Computed values

A surface Hf atom (bonded to 6 O, and to N of the adsorbate; 1.8 Å below the adsorbate-free surface's top heavy atom; one of 2 alike) beside reacted Hf(NMe2)4 (split into C6H18HfN3 (on Hf and O) and C2H7N (with H from the slab, with no bond to the surface)) on hydroxylated (-111) face of monoclinic-phase HfO2 bearing 2.3 terminal and 2.3 bridging OH groups per square nanometer (0.76 nm⁻² coverage) was studied in HSE06 ΔSCF on r2SCAN+rVV10 geometries (remark: its lab check passed, but had no case like this; other products may be lower; less sure for a transition metal in a compound), where its core-level Hf 4f7/2 binding-energy shift (relative to the substrate's own line) equals 0.00 eV.
A Hf atom (in C12H29HfN3; bonded to 3 N, and to 2 O of the surface) of the adsorbed product of the step O-Hf(NEt2)3* + H → O-Hf(NEt2)2(NEtCHMe)* + H2 (earlier: Hf(NEt2)4 binds at O-H and loses NEt2 as HNEt2) on α-cristobalite SiO2(101) with 4.9 single silanols per nm² (coverage 0.61 per nm²) was studied in r2SCAN ΔSCF on r2SCAN+rVV10 geometries (remark: not checked against measurements; the product may have lower forms; less sure for a transition metal in a compound), where its core-level Hf 4f7/2 binding-energy shift (relative to Hf bonded to 4 N in gaseous Hf(NEt2)4) equals 0.76 eV, its initial-state part of the Hf 4f7/2 shift (relative to Hf bonded to 4 N in gaseous Hf(NEt2)4) equals 1.42 eV and its final-state (screening) part of the Hf 4f7/2 shift (relative to Hf bonded to 4 N in gaseous Hf(NEt2)4) equals -0.66 eV.